Simulation summary

According to r²SCAN + T-matrix and Boltzmann transport, Au at an interstitial site in 4H-CSi (4H polytype, charge +1, no free-carrier scattering, averaged over directions) (remark: this method missed its lab check on dopants that give free carriers; the defect's scattering is probably a little low; rough, as a distortion around the defect is nearly unstable; its structure depends on the supercell's size) has a κph (T = 300 K, n_def = 1 × 10¹⁷ cm⁻³) of 424 W m-1 K-1, a lattice thermal conductivity at room temperature for a defect concentration of 1 × 10¹⁸ cm⁻³ of 393 W m-1 K-1, a κ_lat(300 K) at a defect concentration of 1×10¹⁹ cm⁻³ of 278 W m-1 K-1 and a lattice thermal conductivity κL (300 K, 1e20 defects/cm³) of 99.0 W m-1 K-1.
According to PBEsol (partly with r²SCAN force constants) + T-matrix and Boltzmann transport, a substitutional Sb impurity at the In site in GaInO₄Zn (space group R3m) (ordered model, charge +2, no free-carrier scattering, 1e20 defects/cm³) (remark: the same calculation in r2SCAN missed its lab check on dopants that give free carriers; the defect's scattering is probably a little low; the real, disordered material conducts heat much less well) has a c-axis lattice thermal conductivity κL at room temperature of 15.5 W m-1 K-1.
At the r²SCAN + T-matrix and Boltzmann transport level, P at an interstitial site in alpha-Al₂O₃ (charge -1, no free-carrier scattering, averaged over directions) (remark: this method missed its lab check on dopants that give free carriers; the defect's scattering is probably a little low) shows a κph (T = 300 K, n_def = 1 × 10¹⁷ cm⁻³) of 39.5 W m-1 K-1, a lattice thermal conductivity at room temperature for a defect concentration of 1 × 10¹⁸ cm⁻³ of 39.2 W m-1 K-1, a κ_lat(300 K) at a defect concentration of 1×10¹⁹ cm⁻³ of 36.4 W m-1 K-1, a lattice thermal conductivity κL (300 K, 1e20 defects/cm³) of 24.6 W m-1 K-1 and a lattice thermal conductivity at room temperature for a defect concentration of 1 × 10²¹ cm⁻³ of 10.8 W m-1 K-1.
At the PBEsol (partly with r²SCAN force constants) + T-matrix and Boltzmann transport level, a substitutional Li impurity at the Ga site in GaN (neutral, 2 unpaired electrons, 1e20 defects/cm³) (remark: the same calculation in r2SCAN missed its lab check; leaves out scattering by the defect's spin or reorientation; the change in the bonds probably reaches beyond the atoms calculated; from a small supercell, whose images affect the defect strongly; sensitive to a small gap between the defect's levels) shows a κ_lat perpendicular to c at room temperature of 92.4 W m-1 K-1 and a c-axis lattice thermal conductivity κL at room temperature of 91.4 W m-1 K-1.
According to PBEsol (partly with r²SCAN force constants) + T-matrix and Boltzmann transport, a substitutional As impurity at the O site in m-HfO₂ (threefold O site, charge +5, As relaxed off the site, like an interstitial beside a vacancy, no free-carrier scattering, 1e20 defects/cm³, axes a < b < c) (remark: the same calculation in r2SCAN missed its lab check on dopants that give free carriers; the defect's scattering is probably a little low; the host's anharmonic force constants fit less well than usual) has an a-axis phonon thermal conductivity at room temperature of 8.46 W m-1 K-1, a phonon thermal conductivity in the b direction at room temperature of 9.15 W m-1 K-1 and a lattice thermal conductivity perpendicular to the ab plane at room temperature of 7.45 W m-1 K-1.
According to r²SCAN + T-matrix and Boltzmann transport, interstitial Ni in alpha-Ga2O3 (space group R-3c) (charge +2, 2 unpaired electrons, no free-carrier scattering, 1e20 defects/cm³, averaged over directions) (remark: this method missed its lab check on dopants that give free carriers; the defect's scattering is probably a little low; leaves out scattering by the defect's spin or reorientation) has a phonon thermal conductivity at room temperature including only the defect's force-constant perturbation and not its mass of 13.5 W m-1 K-1.